First-principles data

When the removal of one surface atom as SiF4(g) on F-terminated Si(111) (one F per top Si atom) with 6.9 F per nm² additionally adsorbed (1.15 nm² cell) is calculated with r2SCAN+rVV10 (remark: not checked against measurements; a rebuilt layer, which a real surface needn't reach; an upper bound), the energy of removal at the most favourable site found, using surface ligands where any are needed is 1.06 eV.
When the removal of one surface atom as Ge(g) on Ge(100)-(2×1) + 1 H per dimer atom + 0.8 O/nm² (1.28 nm² cell) is calculated with HSE06//r2SCAN+rVV10 (remark: not checked against measurements; an upper bound), the energy of removal at the most favourable site found, using surface ligands where any are needed is 5.15 eV.
We ran RPBE//r2SCAN+rVV10 on the removal of one surface atom as AlI2(g) on I-covered Al(100) at a coverage of 12.6 I atoms/nm², starting from the clean surface (1.27 nm² cell) (remark: not checked against measurements; a lower structure may exist; a rebuilt layer, which a real surface needn't reach; an upper bound) and found that its energy of removal at the most favourable site found, using surface ligands where any are needed is 0.04 eV.
We ran r2SCAN+rVV10 on the removal of one surface atom as IrO2(g) on O-covered Ir(100) at a coverage of 3.4 O atoms/nm², starting from the clean surface (1.18 nm² cell) (remark: not checked against measurements; an upper bound) and found that its energy of removal at the most favourable site found, using surface ligands where any are needed is 7.19 eV.
We ran RPBE//r2SCAN+rVV10 on the removal of one surface atom as AlF3(g) on HF/α-Al2O3(1-102) adsorption system (12.3 molecules nm⁻², initially clean surface) (1.22 nm² cell) (remark: not checked against measurements; a rebuilt layer, which a real surface needn't reach; an upper bound) and found that its energy of removal at the most favourable site found, using surface ligands where any are needed is 1.28 eV.
When the removal of one surface atom as Nb(g) on F-covered Nb(110) at a coverage of 9.8 F atoms/nm², starting from the clean surface (0.92 nm² cell) is calculated with RPBE//r2SCAN+rVV10 (remark: not checked against measurements; an upper bound), the energy of removal at the most favourable site found, using surface ligands where any are needed is 7.54 eV.
We ran r2SCAN+rVV10 on the removal of one surface atom as TiCl4(g) on TiO2-terminated (001) surface of tetragonal SrTiO3, bare before adsorbing 7.4 HCl per nm² (1.21 nm² cell) (remark: not checked against measurements; a rebuilt layer, which a real surface needn't reach; an upper bound) and found that its energy of removal at the most favourable site found, using surface ligands where any are needed is 5.42 eV.
When the removal of one surface atom as TiO2(g) on rearranged form of bare C54-TiSi2(001), after adsorbing 5.1 O per nm² (1.57 nm² cell) is calculated with RPBE//r2SCAN+rVV10 (remark: not checked against measurements; a rebuilt layer, which a real surface needn't reach; an upper bound), the energy of removal at the most favourable site found, using surface ligands where any are needed is 5.50 eV.
When the removal of one surface atom as NH3(g) on GaN (10-10) slab with every top Ga bonded to one OH and every top N to one H, plus 1.0 adsorbed HF per nm² (0.99 nm² cell) is calculated with rev-vdW-DF2//r2SCAN+rVV10 (remark: not checked against measurements; a rebuilt layer, which a real surface needn't reach; an upper bound), the energy of removal at the most favourable site found, using surface ligands where any are needed is 0.52 eV.
When the removal of one surface atom as ZrCl(g) on bare ZrN(100) following chlorine adsorption, 4.8 × 10¹⁴ cm⁻² Cl added (0.84 nm² cell) is calculated with rev-vdW-DF2//r2SCAN+rVV10 (remark: not checked against measurements; an upper bound), the energy of removal at the most favourable site found, using surface ligands where any are needed is 8.60 eV.